{"formula": "Mg4SbPN6", "sg": "Cm", "xc": "DFT (r2SCAN)", "formation energy from the elements [eV atom⁻¹]": -0.80}
{"formula": "W3MoS5Se3", "sg": "No. 156", "case": "[11-20] axis strained uniaxially by +1.6%", "xc": "r2SCAN+D3(BJ)", "energy relative to the unstrained structure [meV/atom]": 3.140, "axial stress under uniaxial loading (tensile positive) [GPa]": 3.273}
{"formula": "CsLaLuF7", "sg": "No. 38", "xc": "DFT-PBEsol", "elastic Debye temperature θ_D [K]": 249.0}
{"formula": "WMn2Pt", "sg": "P4/mmm", "xc": "DFT-PBEsol", "a-axis length [angstrom]": 3.798, "lattice parameter c [angstrom]": 3.584, "mass density [g cm⁻³]": 15.70, "average distance from each atom to its closest neighbor [angstrom]": 2.611, "shortest center-to-vertex distance in the Mn coordination polyhedron [angstrom]": 2.611, "distance from Mn to its farthest first-shell neighbor [angstrom]": 2.686}
{"formula": "rhombohedral Bi", "case": "[1-100] axis strained uniaxially by -1.5%", "xc": "hybrid DFT (HSE06)", "theoretical bandgap [eV]": 0.00, "experiment": "unstrained Bi (R-3m): smallest direct gap = 0.01 eV (0 K, L-point gap of a semimetal, indirect band overlap)"}
{"formula": "ZnSnO3", "sg": "No. 12", "xc": "mBEEF", "electron effective mass [m_e]": 0.23}
{"formula": "Cd3Hg2Se2Te3", "sg": "No. 160", "xc": "PET-OMAD-S (machine-learned potential)", "bulk modulus B [GPa]": 43}
{"formula": "Cu2Al2S2TeSe", "sg": "No. 1", "xc": "hybrid DFT (HSE06)", "theoretical bandgap [eV]": 2.31}
{"formula": "Cd3Mg2SeTe4", "sg": "I-4m2", "case": "at 1 GPa", "xc": "r2SCAN+D3(BJ)-ATM+SOC", "average volume per atom [Å³ per atom]": 31.8}
{"formula": "Zr2VMo2", "sg": "No. 166", "xc": "PET-MAD-S 1.6 (machine-learned potential)", "remark": "without LO-TO splitting", "ω_max(Γ) [cm-1]": 233}
{"formula": "ordered WSe1.5Te0.5", "sg": "No. 8", "xc": "SevenNet-0+D3(BJ) (machine-learned potential)", "average volume per atom [Å³ per atom]": 21.5}
{"formula": "Cs3LaIn2S6", "sg": "No. 8", "xc": "DFT-PBEsol", "remark": "doubtful", "hole effective mass (harmonic mean over directions) [m_e]": 1.610}